DFT results

We ran r2SCAN+rVV10 on Ag2BaSSe3Sn (P1) and found that its rms atomic displacement of silver per Cartesian direction at 298 K is 0.178 Å, its rms atomic displacement of barium per Cartesian direction at 298 K is 0.123 Å, its rms atomic displacement of tin per Cartesian direction at 298 K is 0.110 Å, its rms atomic displacement of selenium per Cartesian direction at 298 K is 0.122 Å and its rms atomic displacement of sulfur per Cartesian direction at 298 K is 0.123 Å.